Formula, Space group, Case, Functional, Computed band gap [eV]
manganese(II) niobate, "C2/m, No. 12", -, GW (G₀W₀@r2SCAN), 3.33
LaIn3Cu4O8, "R-3m, No. 166", -, revM11, 8.08
YGaAl3N5, "Imm2, No. 44", (100) plane strained biaxially by +1%, r2SCAN+D3(BJ), 2.45
SrGaH5, P21, on the lattice of BaGaH5, GW (G₀W₀@r2SCAN), 5.13